Simulation summary

An In atom (neighbours O at 2.12, 2.16, 2.17, 2.20, 2.21 and 2.23 Å; nearest metal Ga at 2.91 Å; 4.23 Å from the defect) at an O vacancy (charge +1; the missing O was bonded to 1 In and 2 Ga; nearest metals Ga at 1.8 Å, Ga at 2.0 Å, In at 2.3 Å, In at 3.3 Å and Ga at 3.5 Å) in indium gallium oxide (amorphous, 1 In per 2 Ga) was studied in LAK on r2SCAN geometries (remark: not checked against measurements; a learned potential made the glass; it may ionize in a larger cell; the isotropic part lacks core polarization; this form is never the stable one in HSE06), where its isotropic hyperfine parameter a for In-115 equals 120 MHz, its ¹¹⁵In hyperfine coupling tensor principal component (smallest in magnitude) equals 117 MHz, its A_mid(¹¹⁵In) (hyperfine principal value of intermediate magnitude) equals 118 MHz and its largest-magnitude principal value of the ¹¹⁵In hyperfine tensor equals 124 MHz.

Within HSE06 on r2SCAN geometries, an In atom (neighbours O at 2.15, 2.19, 2.21 and 2.24 Å; nearest metal Ga at 3.12 Å; 2.0 Å from the defect) with the most spin in its sphere at an O vacancy holding one H (charge 0; as H on metal; the missing O was bonded to 1 In, 1 Ga and 1 Zn; nearest metals Ga at 1.9 Å, In at 2.0 Å, Zn at 2.3 Å, In at 2.8 Å and Ga at 3.0 Å) in amorphous In-Ga-Zn oxide (In:Ga:Zn = 3:2:1) (remark: not checked against measurements; a learned potential made the glass; it may ionize in a larger cell; this method's Ga and In couplings were 30 to 70% too small in two measured radicals; the isotropic part lacks core polarization; this form is never the stable one in HSE06) is found to have an isotropic hyperfine parameter a for In-115 of 4991 MHz, a ¹¹⁵In hyperfine coupling tensor principal component (smallest in magnitude) of 4911 MHz, an A_mid(¹¹⁵In) (hyperfine principal value of intermediate magnitude) of 4913 MHz and a largest-magnitude principal value of the ¹¹⁵In hyperfine tensor of 5147 MHz.